First-principles data

crystal & symmetry & case & theory & result & lab value \\
\hline
rhombohedral CuNbF6(01-12) slab & R-3, No. 148 & - & r2SCAN+rVV10 & VBM depth below vacuum 5.54 eV & - \\
cubic Ti3SnC & Pm-3m, No. 221 & - & DFT (r2SCAN) & ΔHf -0.65 eV per atom & - \\
trigonal chromium(III) selenide(0001) slab & P-31c, No. 163 & - & DFT (r2SCAN) & surface energy γ 0.62 J m⁻² & - \\
tetragonal spinel magnesium manganite & - & - & DFT (r2SCAN) & magnetic moment 0.00 μB per atom & MgMn2O4 (phase not stated): saturation moment per atom = 0.029 μB (4.2 K, approximate) \\
orthorhombic BaLaAuS3(130) slab & Cmcm, No. 63 & - & r2SCAN+rVV10 & surface energy γ 0.59 J m⁻² & - \\
monoclinic InAl2As3 & Cc, No. 9 & - & DFT (r2SCAN) & density 4.44 g/cc; decomposition energy (negative if stable) 4 meV/atom; crystal binding energy relative to isolated atoms 3.58 eV per atom & - \\
hexagonal ordered Mg0.75Zn0.25 & P6_3/mmc, No. 194 & - & DFT (r2SCAN) & density 2.93 g/cc; crystal binding energy relative to isolated atoms 1.68 eV per atom; DOS(EF) 0.295 per eV per atom & Mg0.75Zn0.25 (amorphous): density = 2.65 g/cm³ (metallic glass) \\
hexagonal Fe3Ge & - & - & PBEsol+DMFT at 600 K with a fixed double counting & magnetic-ion PDOS normalized to the total DOS at the poorer DMFT gap edge (0 when the gap is absent or determined by a wide band) 0.00 %; DMFT lasting moment m averaged over the Fe sites 1.58 μ_B & - \\
monoclinic CrMn3P4 & Pm, No. 6 & - & DFT (r2SCAN) & average volume per atom 13.8 Å³/atom & - \\
orthorhombic GeI3(110) slab & Pnma, No. 62 & - & r2SCAN+rVV10 & surface energy γ 0.12 J m⁻² & - \\
orthorhombic Sc6Ni2Rh(112) slab & Immm, No. 71 & nonmagnetic calculation & DFT (r2SCAN) & vacuum work function 3.31 eV & - \\
monoclinic C15H8O2NF3 & Cc, No. 9 & - & HSE06+D3 & theoretical Eg 4.05 eV & - \\
rhombohedral Ti8O13 & R-3, No. 148 & - & DFT (r2SCAN) & magnetic moment 0.00 μB per atom & - \\
hexagonal ScMn6Si6 & P6/mmm, No. 191 & - & r2SCAN+DMFT at 600 K with a fixed double counting, paramagnetic & Eg (DMFT, paramagnetic) 0.0 eV; largest equal-time local moment along one axis in DMFT 2.13 μ_B; maximum persistent local magnetic moment along one axis in the paramagnetic state (DMFT) 1.05 μ_B & - \\
cubic Fe2Cd(100) slab & Fd-3m, No. 227 & - & DFT (r2SCAN) & surface energy γ 1.52 J m⁻² & - \\
monoclinic Tl2ZrSe3 & P2_1/m, No. 11 & - & G₀W₀@HSE06 & lowest direct QP gap from one-shot GW starting from HSE06 1.42 eV; Eg^dir − Eg (HSE06+G0W0) 0.03 eV & - \\
Cs2Hg3I8 & Cm & (130) surface & DFT (r2SCAN) & surface energy γ 0.10 J m⁻² & - \\
tetragonal CaMn4Al8 & I4/mmm, No. 139 & double counting: fixed, bands: pbesol, kelvin: 600 & PBEsol+DMFT at 600 K with a fixed double counting, paramagnetic & Eg (DMFT, paramagnetic) 0.0 eV; effective mass enhancement from dynamical mean-field theory 2.61; DMFT Sommerfeld coefficient per mole of formula units 65.7 mJ/(mol K²); maximum persistent local magnetic moment along one axis in the paramagnetic state (DMFT) 1.44 μ_B; largest equal-time local moment along one axis in DMFT 2.36 μ_B & - \\
rhombohedral Ag3AuS2 & R-3m, No. 166 & - & r2SCAN+rVV10 & ΔHf -0.03 eV per atom & - \\
monoclinic BaP2 & P2_1/c, No. 14 & - & hybrid DFT (HSE06) & theoretical Eg 1.15 eV & - \\
rhombohedral AuSiP & R3m, No. 160 & - & derived from G₀W₀@HSE06 & band gap increase from HSE06 to G0W0 0.18 eV & - \\
tetragonal SrCu2O2(100) slab & I4_1/amd, No. 141 & - & DFT (r2SCAN) & VBM depth below vacuum 3.79 eV & - \\
ZrTiSb & I4/mmm & - & DFT (r2SCAN) & bulk modulus B 120 GPa & - \\
tetragonal AgHg2AlSe4 & I-42m, No. 121 & - & hybrid DFT (HSE06) & theoretical Eg 0.99 eV & - \\
monoclinic Mn2V3O8 & C2/m, No. 12 & - & r2SCAN+U & bulk modulus B 149 GPa & - \\
Gd2Ni2O5 & P4/mmm & - & r2SCAN+U & maximum local moment m_max 6.96 μ_B; magnetic polarization J 0.00 T; energy of the lowest non-ferromagnetic order relative to the ferromagnetic state -92 meV per magnetic atom & - \\
tetragonal bilayer strontium ruthenate & - & double counting: following, bands: r2scan, kelvin: 600 & r2SCAN+DMFT at 600 K & magnetic-ion PDOS normalized to the total DOS at the poorer DMFT gap edge (0 when the gap is absent or determined by a wide band) 0.00 % & - \\
orthorhombic V3GeN & Cmcm, No. 63 & - & PBEsol+DMFT at 600 K with a fixed double counting, paramagnetic & Eg (DMFT, paramagnetic) 0.0 eV; effective mass enhancement from dynamical mean-field theory 1.31; DMFT Sommerfeld coefficient per mole of formula units 13.4 mJ/(mol K²); largest equal-time local moment along one axis in DMFT 1.85 μ_B; maximum persistent local magnetic moment along one axis in the paramagnetic state (DMFT) 0.20 μ_B & - \\
Mg2Ti5C3 & R-3m & - & DFT (r2SCAN) & modulus of rigidity 57 GPa; E-modulus 147 GPa & - \\
orthorhombic LiSi2N3 & Cmc2_1, No. 36 & - & DFT (r2SCAN) & average volume per atom 9.7 Å³/atom & - \\
orthorhombic RuSi2 & Cmce, No. 64 & start: r²SCAN & G₀W₀@r2SCAN & lowest direct r2SCAN+G0W0 bandgap 1.01 eV; minimum direct gap minus fundamental gap from G0W0 on top of r2SCAN 0.00 eV & - \\
monoclinic Pb2Ti3O8 & C2/m, No. 12 & - & r2SCAN+U & bulk modulus B 76 GPa & - \\